## Cs$_3$La$_3$Te$_2$S$_4$ (P1)
TM results
excess enthalpy over a mechanical mixture of R3m CsLaTe$_2$ and R3m CsLaS$_2$: 30.39 meV/atom